Simulation summary

With r2SCAN meta-GGA, we obtain for the (100) surface plane of Sn5Pd5Nd3 (C2/m) a r2SCAN molecular adsorption energy of H2O of -0.86 eV.
Calculations on GaBi7Sb8O32 (C2) with r2SCAN meta-GGA yield a magnetic moment per atom of 0.00 μB/atom.
With HSE06 hybrid DFT, we obtain for Sr2Mg2P3 (C2/m) a calculated direct gap E_g^dir of 1.21 eV.
Calculations on the (110) surface plane of VCrMgO4 (Imma) with r²SCAN+U yield an E_ads(H) on an anion of -0.32 eV.
Calculations on Ga15Mg2Ca2 (R-3m) with r2SCAN meta-GGA yield a ΔH_f of -0.15 eV atom⁻¹.
With r2SCAN meta-GGA, we obtain for PdTiSi (Pnma) a V/N of 14.7 Å^3/atom.
Calculations on GaZr4C2 (Cmcm) with GGA-PBEsol yield a ρ_calc of 6.78 g cm⁻³, an energy above the convex hull of competing phases of 28 meV/atom and a density of states at the Fermi level of 0.51 per eV per atom.
With r2SCAN meta-GGA, we obtain for Mo3Cs2O10 (C2/c) a bulk modulus B of 21 GPa.
Calculations on ZnNaAs (P4/nmm) with r2SCAN meta-GGA yield a V/N of 20.1 Å^3/atom.
With HSE06 hybrid DFT, we obtain for Ba3BO7P (P6_3mc) a calculated direct gap E_g^dir of 5.00 eV.
Calculations on ZnCu6O8 (Fm-3m) with r2SCAN meta-GGA yield a modulus of rigidity (G) of 36 GPa and an E of 99 GPa.
Calculations on Sc2Dy3Se7 (C2/m) with r2SCAN meta-GGA yield a V/N of 24.1 Å^3/atom.